DFT results

La2BiFeO6 (P-6m2) / DFT-PBE / density 6.504 g/cm³ / mean distance to the nearest neighbour 2.186 Å / lattice constant a 3.942 Å / lattice constant c 12.12 Å / mean distance from the Fe site to its 2 nearest neighbours 1.817 Å
AgTaO3 (R-3c) / DFT-PBEsol / density 9.347 g/cm³ / mean distance to the nearest neighbour 2.066 Å / lattice constant a 5.480 Å / lattice constant c 13.80 Å / mean distance from the Ag site to its 6 nearest neighbours 2.592 Å [expt.: AgTaO3 (perovskite type): density 9.244 g/cm³ (X-ray cell volume)]
SiGe (Cm) / DFT-PBEsol / density 3.899 g/cm³ / mean distance to the nearest neighbour 2.381 Å / lattice constant a 7.861 Å / lattice constant b 7.857 Å / lattice constant c 6.803 Å / β of the conventional cell 125.2 °
ScGe2GaTe5 (P3m1) / rev-vdW-DF2 / density 5.955 g/cm³ / mean distance to the nearest neighbour 2.845 Å / lattice constant a 4.116 Å / lattice constant c 17.07 Å / mean distance from the Ga site to its 6 nearest neighbours 2.963 Å
CaHfMoO6 (P312) / DFT-PBEsol / density 5.752 g/cm³ / mean distance to the nearest neighbour 1.987 Å / lattice constant a 5.273 Å / lattice constant c 4.921 Å / mean distance from the Hf site to its 6 nearest neighbours 2.060 Å
Pb5Zr3Sn2O15 (R3m) / DFT-PBE / density 8.033 g/cm³ / mean distance to the nearest neighbour 2.136 Å / lattice constant a 5.902 Å / lattice constant c 36.74 Å / mean distance from the Sn site to its first shell of neighbours 2.080 Å
Al3Ta3N8 (R-3m) / DFT-PBE / density 7.899 g/cm³ / mean distance to the nearest neighbour 1.990 Å / lattice constant a 6.024 Å / lattice constant c 14.77 Å / mean distance from the Ta site to its first shell of neighbours 2.015 Å
rutile WO2 (P42/mnm) / DFT-PBE / density 10.55 g/cm³ / mean distance to the nearest neighbour 1.984 Å / lattice constant a 5.005 Å / lattice constant c 2.711 Å / mean distance from the W site to its 6 nearest neighbours 2.037 Å [expt.: WO2 (P21/c): density 11.05 g/cm³]